PdSbI in Pca21
functional: PBE+D3(BJ)
near-Fermi-level density of states (DOS, window half-width ≈ 0.4 eV): 0.523 states/eV per atom

trigonal IrNi7Si4 in P-3m1
functional: WC
near-Fermi-level density of states (DOS, window half-width ≈ 0.4 eV): 0.515 states/eV per atom

orthorhombic HfZr5Ti4Si6 in Amm2
functional: revPBE
near-Fermi-level density of states (DOS, window half-width ≈ 0.4 eV): 0.592 states/eV per atom

In3Cu5O4 in C2/m
functional: r²SCAN
near-Fermi-level density of states (DOS, window half-width ≈ 0.4 eV): 0.079 states/eV per atom

Re2SSe3 in P-3m1
functional: LDA
near-Fermi-level density of states (DOS, window half-width ≈ 0.4 eV): 0.660 states/eV per atom

trigonal In3Al3N4P2 in P3m1
functional: vdW-DF-cx
near-Fermi-level density of states (DOS, window half-width ≈ 0.4 eV): 0.084 states/eV per atom

orthorhombic K4As3 in Cmcm
functional: r²SCAN
near-Fermi-level density of states (DOS, window half-width ≈ 0.4 eV): 0.271 states/eV per atom

orthorhombic Lu2CoRu5B4 in Cmmm, +2% biaxial strain parallel to (010), zero out-of-plane strain
functional: PBEsol
near-Fermi-level density of states (DOS, window half-width ≈ 0.4 eV): 0.685 states/eV per atom
strain energy per atom: 16.02 meV atom⁻¹
average of the two in-plane principal stresses (tension taken as positive): 10.05 GPa

orthorhombic TaNb2N3 in Cmcm, Cmcm-ordered, unlike-pair fraction 56%
functional: LDA
near-Fermi-level density of states (DOS, window half-width ≈ 0.4 eV): 0.202 states/eV per atom

T2-V5B2Si, ε_biax = -1% in the (001) plane
functional: PBEsol
near-Fermi-level density of states (DOS, window half-width ≈ 0.4 eV): 0.466 states/eV per atom
strain energy per atom: 3.865 meV atom⁻¹
average of the two in-plane principal stresses (tension taken as positive): -5.580 GPa

KFe2S6 in Fd-3m, at 8 GPa
functional: PBE
remark: not the ground state
near-Fermi-level density of states (DOS, window half-width ≈ 0.4 eV): 0.750 states/eV per atom
spin polarization near EF: -23.69 %
largest on-site spin moment: 1.257 μB

Nb3MoO8 in Cmmm
functional: LDA
near-Fermi-level density of states (DOS, window half-width ≈ 0.4 eV): 0.493 states/eV per atom
largest on-site spin moment: 0.000 μB

Ti2ZrNbGe2Si6 in C222, +1.6% biaxial strain in the (010) plane
functional: PBEsol
near-Fermi-level density of states (DOS, window half-width ≈ 0.4 eV): 0.295 states/eV per atom
average of the two in-plane principal stresses (tension taken as positive): 4.681 GPa

monoclinic HfTaNbN3 in P21/m, uniaxial ε_[100] = -2.4%, ε⊥ = 0
functional: WC
near-Fermi-level density of states (DOS, window half-width ≈ 0.4 eV): 0.299 states/eV per atom

orthorhombic FePdPt2 in Pmmm
functional: PBEsol
near-Fermi-level density of states (DOS, window half-width ≈ 0.4 eV): 1.006 states/eV per atom
largest on-site spin moment: 3.223 μB

GeSi7C7Sn in P3m1, +0.5% uniaxial strain along [0001]
functional: PBE
near-Fermi-level density of states (DOS, window half-width ≈ 0.4 eV): 0.140 states/eV per atom

SbB5N6 in R32
functional: GFN1-xTB (tight binding)
near-Fermi-level density of states (DOS, window half-width ≈ 0.4 eV): 0.397 states/eV per atom

NbSiC2 in P3m1, +0.75% uniaxial strain along [1-100]
functional: PBE
near-Fermi-level density of states (DOS, window half-width ≈ 0.4 eV): 0.411 states/eV per atom

FeCoB in Cm
functional: PBE
near-Fermi-level density of states (DOS, window half-width ≈ 0.4 eV): 0.843 states/eV per atom
spin polarization near EF: -35.22 %
largest on-site spin moment: 2.112 μB

orthorhombic HfMoCo2Si2 in Pmn21, in the TiMoCo2Si2 lattice
functional: PBE
near-Fermi-level density of states (DOS, window half-width ≈ 0.4 eV): 0.580 states/eV per atom

rock-salt zirconium mononitride
functional: MS2
near-Fermi-level density of states (DOS, window half-width ≈ 0.4 eV): 0.315 states/eV per atom

Pd8Ta3Si in P-6m2
functional: r²SCAN
near-Fermi-level density of states (DOS, window half-width ≈ 0.4 eV): 0.661 states/eV per atom

tetragonal HgBi2O6 in P42/mnm
functional: r²SCAN
remark: doubtful
near-Fermi-level density of states (DOS, window half-width ≈ 0.4 eV): 0.167 states/eV per atom

YGa3 in Pm-3m
functional: PBEsol
near-Fermi-level density of states (DOS, window half-width ≈ 0.4 eV): 0.367 states/eV per atom